Computed values

| Formula | System | Functional | Remark | Result |
|---|---|---|---|---|
| adsorbate-free Ni (111) facet | surface Ni atom (bonded to 9 Ni, and to Mo of the adsorbate; level with the adsorbate-free surface's top heavy atom) beside the adsorbed product of the step MoO2Cl2 → MoO2Cl* + Cl*, adsorbed at an areal density of 1.20/nm² | r²SCAN ΔSCF on r²SCAN+rVV10 geometries | its lab check passed, but had no case like this; the product may have lower forms; about the mean of a spin-split line | Ni 2p3/2 relative binding energy (substrate line set to zero) 0.48 eV; Ni 2p3/2 XPS shift due to initial-state effects, measured from the substrate's own peak 0.05 eV; final-state (screening) contribution to the Ni 2p3/2 binding energy shift from the substrate line 0.43 eV |
| bare (010) surface of NiSi (space group Pnma, b < a and b < c) | Ni atom (bonded to 4 C, and to Si and 2 Ni of the surface) of intact adsorbed Ni(CO)4, adsorbed at an areal density of 0.89/nm² | RPBE ΔSCF on r²SCAN+rVV10 geometries | its lab check passed, but had no case like this; the thin slab distorts; the surface is metastable, as it has a lower form; partly dissociated, with a bond stretched by over 18%; at best metastable, as a reacted form is lower; less sure for a transition metal in a compound | Ni 2p3/2 relative binding energy (substrate line set to zero) 0.36 eV |